With r2SCAN+rVV10, we obtain for one Co atom on free-standing monolayer h-BN with a six-atom hole (one ring) whose 6 rim atoms each carry one H (remark: not checked against measurements; assumes that the spin changes freely) a penetration barrier through the sheet from the landing site of 0.55 eV.

With HSE06, we obtain for a lanthanum-for-cadmium substitution in cadmoselite (CdSe) (with the pure elements as reservoirs) (remark: a hybrid suits this metal reservoir poorly; not checked against measurements) a formation energy for E_F in the middle of the band gap of -2.96 eV, an equilibrium charge state for a mid-gap Fermi level of 1 e and a defect formation energy at the valence band maximum (q = +1) of -3.75 eV.

With r2SCAN, we obtain for an In atom (bonded to 5 O; 2.18 Å from the defect) at an O vacancy (charge +2; the missing O was bonded to 1 In and 3 Zn; nearest metals Zn at 2.1 Å, In at 2.2 Å, Zn at 2.3 Å, Zn at 2.4 Å and In at 3.4 Å) in amorphous In-Zn oxide (In:Zn = 1:3) (remark: such values missed their lab check, which had only other elements; a learned potential made the glass; includes a lasting rearrangement of the glass) a ¹¹⁵In NQCC (C_Q) of 223 MHz and an electric field gradient asymmetry parameter of 0.51.

With r2SCAN on r2SCAN+rVV10 geometries, we obtain for intact adsorbed TiF4 on OH-terminated amorphous SiO2 (4.1 OH nm⁻²) (coverage 0.69 per nm²) (remark: one small patch, and a learned potential made the glass; the surface is metastable, as it has a lower form) a change in the vacuum energy level from the adsorbate-free to the adsorbate-covered surface of 0.71 eV.

With HSE06 (partly with r2SCAN force constants) + T-matrix and Boltzmann transport, we obtain for an interstitial hydrogen atom in zincblende GeSi (ordered model, charge -1, no free-carrier scattering, 1e20 defects/cm³) (remark: the same calculation in r2SCAN missed its lab check on dopants that give free carriers; from a small supercell, whose images affect the defect strongly; the real, disordered material conducts heat much less well) a lattice thermal conductivity κ_L at 300 K with the defect modeled as a massless force-constant perturbation of 85.0 W/(m K).

Calculations on the reaction Si-CH3 + HCl → Si-Cl + CH4 of one molecule with one Si-CH3 bond in amorphous SiCN:H dielectric whose H atomic fraction is 39% (represented by Si36N22C28H54) (at one 1.87 Å bond picked for a low transition state, with the attacked Si bonded to 1 N and 3 C, and the leaving C to 3 H and 1 Si at angles of 111°, 111° and 112° to the bond) with r2SCAN on r2SCAN+rVV10 geometries (remark: the same calculation in r2SCAN+rVV10 missed its lab check on reaction energies; the glass is a bond-switching model) yield an overall reaction energy from the separated molecule and glass to the reacted glass and gaseous by-product (negative if exothermic) of -1.33 eV.

Calculations on a loss peak (mostly the O-H stretch of OH bonded to Si) in the infrared difference spectrum (after less before, reacting groups only, field normal to the surface, 20 cm-1 line width) of the step O-H* + Hf(NEtMe)4 → O-Hf(NEtMe)3* + HNEtMe on 2×1-reconstructed (100) face of silicon with each row consisting of identically oriented OH–Si–Si–H dimers (1.2 nm² cell) with r2SCAN+rVV10 (remark: not checked against measurements; this method's intensities are noisy on Si and Ge, and weak ones by twofold or more; the product may have lower forms) yield a loss of infrared intensity per cell, expressed as that of a single line of equal height of 43 km/mol.

With B3LYP-D4/C-PCM with no outer waters, we obtain for the Ir(OH)6³⁻ ion in water solution (octahedral, singlet) a highest vibrational wavenumber in the harmonic approximation of 3766 1/cm.